Simulation summary

## wurtzite CdTe, biaxially strained by +1.6% in the (101̄0) plane, cell otherwise fixed
DFT (r2SCAN) results
hole effective mass (harmonic mean over directions): 0.244 m0
strain energy: 4.322 meV per atom
avg. in-plane stress (+ = tension): 1.372 GPa
experiment: unstrained CdTe (F-43m): hole mass = 0.63 m_e